DFT results

crystal  case  theory  remark  reacting Mo-F distance at the transition state [Å]  reacting Mo-W distance at the transition state [Å]  reacting F-W distance at the transition state [Å]
bare W(110) surface  reaction MoF6 → MoF5* + F* at a full inhibitor layer of aniline (bound by aniline → C6H6N* + ½ H2; 2.7 per nm²), less one molecule per cell,, 1.48 nm² of surface per supercell  r2SCAN+rVV10  an unconfirmed saddle  2.59  2.91  2.28